Calculated properties

We ran r2SCAN+rVV10 on MgAl2H8 [P2] and found that its net magnetic moment is 0.00 μB/atom.